DFT results

Compound, System, Method, Remark, Binding energy E_b of the oxygen 1s level with respect to the vacuum level of the surface without adsorbates (calibrated to one measured line) [eV], O 1s relative binding energy (substrate line set to zero) [eV]
clean monoclinic HfO2(-111) slab, "surface O atom (bonded to 2 Hf, and to Hf of the adsorbate; 0.1 Å above the adsorbate-free surface's top heavy atom) beside intact adsorbed Hf(NMe2)4, coverage 0.76 per nm²", PBEsol ΔSCF on r2SCAN+rVV10 geometries, "its lab check passed, but had no case like this", 534.99, -0.66